- TaCoAl [Cmmm]: DFT (LDA) (remark: doubtful: it includes the strain energy of another functional's geometry) formation energy -0.2 eV atom⁻¹
- Ba2BiNbO6 [#25]: SevenNet-0 (machine-learned potential) formation energy -2.4 eV atom⁻¹
- NaAgSe [#139]: DFT-r2SCAN formation energy -0.7 eV atom⁻¹
- Mg6PdSb [#38]: DFT (LDA) (remark: doubtful: it includes the strain energy of another functional's geometry) formation energy -0.2 eV atom⁻¹
- V3Ga (vanadium-gallium) [#65]: SCAN (remark: doubtful: it includes the strain energy of another functional's geometry) formation energy -0.1 eV atom⁻¹
- Sn2CSi5 [Cmm2]: MACE-MPA-0 (machine-learned potential) formation energy 0.3 eV atom⁻¹
- Pb7CaZr8O24 [#221]: DFT-PBEsol (remark: doubtful: it includes the strain energy of another functional's geometry) formation energy -2.6 eV atom⁻¹
- Co3NiSi4 [#146]: DFT-PBEsol (remark: doubtful: it includes the strain energy of another functional's geometry) formation energy -0.7 eV atom⁻¹
- IrCoAl2 [P4/mmm]: MACE-MPA-0 (machine-learned potential) formation energy -0.8 eV atom⁻¹
- Cd4S3Se [#156]: DFT-r2SCAN formation energy -0.8 eV atom⁻¹
- LiFe6SnGe3 [#160]: MS2 (remark: doubtful: it includes the strain energy of another functional's geometry) formation energy -0.1 eV atom⁻¹
- InB7N8 [#35]: MACE-MPA-0 (machine-learned potential) (remark: doubtful: it includes the strain energy of another functional's geometry) formation energy -0.8 eV atom⁻¹